Crystal & Symmetry & Case & Method & Remark & Net magnetic moment [μB/atom] \\
\hline
Cr3NbHf2N6 & P3m1 & - & PBEsol & - & 0.60 \\
CoLa2PbSrTe2O12 & R3, #146 & at the lattice parameters of BaSrLa2CoTe2O12 & PBEsol & - & 0.16 \\
Fe2WCSn & P4/mmm, #123 & - & HSE06 & - & 0.82 \\
FeIrZn4 & C2/m & - & r2SCAN & - & 0.00 \\
HCoOCl & P63mc, #186 & +−+− spin arrangement & r2SCAN & - & 0.00 \\
TiCo2NiO6 & R3, #146 & - & r2SCAN & - & 0.20 \\
Ni2Co2Fe & R3m, #160 & +0.75% (0001) biaxial strain & r2SCAN & - & 1.56 \\
WMnBa2O6 & I4/mmm, #139 & - & PBEsol & not the ground state & 0.49 \\
RuMnP & P-62m, #189 & - & HSE12s & not the ground state & 1.42 \\
Cs2NaMnH6 & P-3m1 & +3% biaxial strain in the (0001) plane & HSE06 & - & 0.20 \\
Co5Ca & P6/mmm, #191 & - & PBEsol+SOC & - & 1.32 \\
V4O9 & Pnma, #62 & uniaxially strained by +1.5% along [010], zero transverse strain & PBEsol & - & 0.14 \\